Simulation summary

formula & space group & system & theory & remark & result \\
\hline
Rb$_{2}$MgCdF$_{6}$ & #225 & (001)-plane biaxial strain: -2% & DFT (r2SCAN) & - & strain energy per atom 6.745 meV atom⁻¹; ⟨σ$_{∥}$⟩ (tension positive) -3.364 GPa \\
YTi$_{2}$N$_{3}$ & #139 & (001)-plane biaxial strain: +2% & DFT-PBEsol & - & strain energy per atom 13.06 meV atom⁻¹; ⟨σ$_{∥}$⟩ (tension positive) 9.254 GPa \\
ilmenite-type LiNbO$_{3}$ & - & uniaxial strain ε = +2.25% along [1-100] & PET-OMat-S (machine-learned potential) & - & strain energy per atom 2.164 meV atom⁻¹; axial stress under uniaxial loading (tensile positive) 2.623 GPa \\
MoIr$_{3}$ & #194 & -1.5% biaxial strain in (0001), no Poisson relaxation & MACE-MPA-0 (machine-learned potential) & - & strain energy per atom 21.26 meV atom⁻¹; ⟨σ$_{∥}$⟩ (tension positive) -16.51 GPa \\
Hg$_{3}$Zn$_{5}$S$_{6}$Te$_{2}$ & #156 & uniaxial strain ε = -0.5% along [0001] & Stillinger-Weber (force field) & - & strain energy per atom 0.167 meV atom⁻¹; axial stress under uniaxial loading (tensile positive) -0.448 GPa \\
Mg$_{3}$Hg$_{2}$SeTe$_{4}$ & #160 & (0001)-plane biaxial strain: +1% & MACE-MPA-0+D3(BJ) (machine-learned potential) & - & strain energy per atom 1.514 meV atom⁻¹; ⟨σ$_{∥}$⟩ (tension positive) 0.730 GPa \\
In$_{2}$Cu$_{3}$SnSb$_{3}$ & #8 & uniaxial ε_[010] = +3%, ε$_{⊥}$ = 0 & PET-MAD-S 1.6 (machine-learned potential) & - & strain energy per atom 4.905 meV atom⁻¹; axial stress under uniaxial loading (tensile positive) 2.228 GPa \\
NaScAs$_{2}$O$_{7}$ & #5 & +2% biaxial strain in (001), no Poisson relaxation & PET-OMAD-S (machine-learned potential) & - & strain energy per atom 6.363 meV atom⁻¹; ⟨σ$_{∥}$⟩ (tension positive) 3.644 GPa \\
KTaO$_{3}$ & #221 & +2.25% [110]/[001] shear strain & PET-OMAD-S (machine-learned potential) & - & strain energy per atom 1.853 meV atom⁻¹; shear stress 2.093 GPa \\
Ge$_{6}$SiC & #156 & (0001)-plane biaxial strain: -3.6% & PET-OMat-S (machine-learned potential) & - & strain energy per atom 27.63 meV atom⁻¹; ⟨σ$_{∥}$⟩ (tension positive) -6.280 GPa \\
Sb2InSn & P4/mmm & -3% biaxial strain in the (001) plane & optB88-vdW & doubtful & strain energy per atom 22.58 meV atom⁻¹ \\
Ga$_{2}$B$_{3}$N$_{5}$ & #8 & (010)-plane biaxial strain: -0.75% & DFT (r2SCAN) & - & strain energy per atom 2.201 meV atom⁻¹; ⟨σ$_{∥}$⟩ (tension positive) -5.569 GPa \\
MnFe$_{7}$ & #139 & +5.4% [100]/[001] shear strain & PET-OMat-S (machine-learned potential) & - & strain energy per atom 11.07 meV atom⁻¹; shear stress 5.828 GPa \\
Bi$_{2}$O$_{2}$Te & #139 & +3% [100]/[001] shear strain & MACE-MPA-0 (machine-learned potential) & - & strain energy per atom 1.392 meV atom⁻¹; shear stress 0.699 GPa \\
CsSn$_{2}$Br$_{5}$ & #140 & uniaxial strain ε = +1.5% along [110] & DFT (r2SCAN) & - & strain energy per atom 0.513 meV atom⁻¹; axial stress under uniaxial loading (tensile positive) 0.327 GPa \\
WNi$_{7}$ & #225 & uniaxial strain ε = +2.4% along [111] & SevenNet-l3i5 (machine-learned potential) & - & strain energy per atom 6.405 meV atom⁻¹; axial stress under uniaxial loading (tensile positive) 7.539 GPa \\
Mg$_{6}$Si$_{2}$NF & #225 & +1.6% biaxial strain in (111), no Poisson relaxation & TPSS & - & strain energy per atom 3.974 meV atom⁻¹; ⟨σ$_{∥}$⟩ (tension positive) 2.552 GPa \\
CuBi & #51 & (001)-plane biaxial strain: +1% & rev-vdW-DF2 & - & strain energy per atom 1.766 meV atom⁻¹; ⟨σ$_{∥}$⟩ (tension positive) 1.383 GPa \\
WC-type ZrTe & - & uniaxial ε_[1-100] = +3%, ε$_{⊥}$ = 0 & DFT (r2SCAN) & - & strain energy per atom 8.814 meV atom⁻¹; axial stress under uniaxial loading (tensile positive) 3.839 GPa \\
Zr$_{4}$N$_{2}$O$_{5}$ & #108 & (110)-plane biaxial strain: -1% & MACE-MPA-0+D3(BJ) (machine-learned potential) & - & strain energy per atom 2.682 meV atom⁻¹; ⟨σ$_{∥}$⟩ (tension positive) -3.560 GPa \\
Y$_{6}$CoBiSb & #174 & (10-10)-plane biaxial strain: +3% & DFT-PBEsol & - & strain energy per atom 14.07 meV atom⁻¹; ⟨σ$_{∥}$⟩ (tension positive) 2.773 GPa \\
In5AlP4Sb2 & Cm & +1% uniaxial strain along [010] & DFT-PBEsol & - & strain energy per atom 0.648 meV atom⁻¹; axial stress under uniaxial loading (tensile positive) 0.766 GPa \\
Ti$_{2}$Te$_{3}$ & #148 & (10-10)-plane biaxial strain: -3% & PET-OMat-S (machine-learned potential) & - & strain energy per atom 14.00 meV atom⁻¹; ⟨σ$_{∥}$⟩ (tension positive) -3.070 GPa \\
Pt$_{2}$PdFe$_{9}$ & #123 & uniaxial strain ε = -1.5% along [001] & EAM (force field) & - & strain energy per atom -0.020 meV atom⁻¹; axial stress under uniaxial loading (tensile positive) 0.121 GPa \\